Simulation summary

ordered InAs₀.₂₅Sb₀.₇₅ in Pm, #6, neutral interstitial Sb (Sbᵢ), 32-atom supercell, elemental reference states by BEEF-vdW (remark: doubtful: it includes the strain energy of another functional's geometry) → formation energy 2.38 eV
MoSi in P4/nmm, #129, neutral B at an interstitial site (Bᵢ), Mo-rich limit, 32-atom supercell by r2SCAN+SOC → formation energy 0.97 eV
Ca₂MgNi₄Sb₃ in P4̄m2, #115, neutral Sb-site vacancy (V(Sb)) (5-fold site), 30-atom supercell, elemental reference states by r2SCAN → formation energy 2.97 eV
AgCuAl₄ in P3m1, #156, neutral Ag-on-Al antisite (Ag(Al)) (site 4 of 4), 24-atom supercell, elemental reference states by r2SCAN+D3(BJ) → formation energy 0.24 eV
KAs₄O₆Br in P6/mmm, #191, neutral As-site vacancy (V(As)), 36-atom supercell, elemental reference states by BLYP+D3 (remark: doubtful: it includes the strain energy of another functional's geometry) → formation energy 6.16 eV
VNCl₄ in P1̄, #2, neutral interstitial N (Nᵢ), 36-atom supercell, elemental reference states by r2SCAN+D3(BJ) → formation energy 0.24 eV
tungsten tetrachloride in C2/m, #12, neutral interstitial Cl (Clᵢ), Cl-rich limit, 40-atom supercell by r2SCAN (remark: doubtful: it includes the strain energy of another functional's geometry) → formation energy 1.27 eV
ordered GeS₀.₂₅Te₀.₇₅ in Cm, #8, neutral O at an interstitial site (Oᵢ), 32-atom supercell, elemental reference states by r2SCAN+rVV10 → formation energy -0.72 eV
MnWN2 in P63/mmc, neutral Mn vacancy, 32-atom cell, from the pure elements by HSE06 (remark: doubtful: it includes the strain energy of another functional's geometry) → formation energy -1.48 eV
MgPb₂SnTe₄ in P2/m, #10, neutral Pb-site vacancy (V(Pb)) (site 2 of 2), 32-atom supercell, elemental reference states by r2SCAN (remark: doubtful) → formation energy 1.21 eV
BaGa in P6₃/mmc, #194, neutral interstitial Ga (Gaᵢ), Ba-rich limit, 24-atom supercell by PBEsol (remark: doubtful) → formation energy 0.43 eV
CaRh2Ge2 in P4/nmm, neutral Rh vacancy (4-fold site), 30-atom cell, from the pure elements by HSE06 (remark: doubtful: it includes the strain energy of another functional's geometry) → formation energy 2.21 eV
RhAuCu₂ in P4/mmm, #123, neutral Rh-on-Au antisite (Rh(Au)), 32-atom supercell, elemental reference states by optB88-vdW (remark: doubtful: it includes the strain energy of another functional's geometry) → formation energy 0.45 eV
sodium hexatitanate in C2/m, #12, neutral O-site vacancy (V(O)) (site 1 of 7), 42-atom supercell, elemental reference states by vdW-DF2 (remark: doubtful: it includes the strain energy of another functional's geometry) → formation energy 6.10 eV
Ba₂MgAu₄Si₃ in P4̄m2, #115, neutral Mg-on-Si antisite (Mg(Si)) (4-fold site), 40-atom supercell, elemental reference states by HSE06 (remark: doubtful: it includes the strain energy of another functional's geometry) → formation energy -0.18 eV
SnGe3Si10 in Cm, neutral Sn-on-Ge antisite (site 2 of 3), 28-atom cell, from the pure elements by HSE06 (remark: doubtful: it includes the strain energy of another functional's geometry) → formation energy 0.41 eV
In7P2As2Sb3 in I-4m2, neutral Sb vacancy (site 2 of 2), 28-atom cell, from the pure elements by rVV10 (remark: doubtful: it includes the strain energy of another functional's geometry) → formation energy 1.45 eV
NbW₂MoB₄ in Amm2, #38, neutral B-site vacancy (V(B)) (site 1 of 3), 24-atom supercell, elemental reference states by r2SCAN → formation energy 1.46 eV
Sr₆RhGa₂ in P31m, #157, neutral Ga-site vacancy (V(Ga)), 27-atom supercell, elemental reference states by SevenNet-0 (machine-learned potential) → formation energy 0.57 eV
Ga₆AlAs₄Sb₃ in Cm, #8, neutral As-site vacancy (V(As)) (site 3 of 4), 42-atom supercell, elemental reference states by HSE06 (remark: doubtful: it includes the strain energy of another functional's geometry) → formation energy 3.61 eV
ordered Cd₀.₅Zn₀.₅S₀.₇₅Te₀.₂₅ in Pm, #6, neutral Zn-on-Cd antisite (Zn(Cd)) (next to 3 S and 1 Te), 32-atom supercell, elemental reference states by r2SCAN+SOC (remark: doubtful: it includes the strain energy of another functional's geometry) → formation energy -0.27 eV
AsP, neutral As-site vacancy (V(As)) in a sheet, P-rich limit, 32-atom supercell by LDA (remark: doubtful: it includes the strain energy of another functional's geometry) → formation energy 3.16 eV
Sr₃YPt₈ in Cm, #8, neutral Pt-site vacancy (V(Pt)) (site 1 of 4), 36-atom supercell, elemental reference states by HSE06 (remark: doubtful: it includes the strain energy of another functional's geometry) → formation energy 2.37 eV
GaAl₂N₃ in P4/nmm, #129, neutral Al-on-Ga antisite (Al(Ga)), 48-atom supercell, elemental reference states by vdW-DF3-opt2 (remark: doubtful: it includes the strain energy of another functional's geometry) → formation energy -2.74 eV
LaCu₄AsP₂ in P4/nmm, #129, neutral interstitial Cu (Cuᵢ), 32-atom supercell, elemental reference states by vdW-DF2 (remark: doubtful: it includes the strain energy of another functional's geometry) → formation energy 1.82 eV
Ti₈Ta₂C₅ in P1̄, #2, neutral Ta-site vacancy (V(Ta)), 30-atom supercell, elemental reference states by PET-MAD-S 1.6 (machine-learned potential) (remark: doubtful) → formation energy 4.68 eV
Sr₃SeF₃ in R3̄, #148, neutral F-site vacancy (V(F)), 28-atom supercell, elemental reference states by HSE06 → formation energy 6.35 eV
ordered Ba₀.₅Sr₀.₅ZnSn in P3̄m1, #164, neutral Zn-on-Sn antisite (Zn(Sn)), 24-atom supercell, elemental reference states by HSE06 (remark: doubtful: it includes the strain energy of another functional's geometry) → formation energy 1.57 eV
RhPdCuIn in F4̄3m, #216, neutral In-site vacancy (V(In)), 32-atom supercell, elemental reference states by MS-PBEl (remark: doubtful: it includes the strain energy of another functional's geometry) → formation energy 3.68 eV
PdZrF₆ in R3̄, #148, neutral Pd-site vacancy (V(Pd)), 32-atom supercell, elemental reference states by PBEsol → formation energy 0.84 eV
FeCuO₃ in R3̄, #148, neutral O-site vacancy (V(O)), 40-atom supercell, elemental reference states by r2SCAN+rVV10 (remark: not the ground state) → formation energy 2.43 eV
KCaAs in P4/nmm, #129, neutral interstitial K (Kᵢ), 24-atom supercell, elemental reference states by LDA (remark: doubtful: it includes the strain energy of another functional's geometry) → formation energy 0.69 eV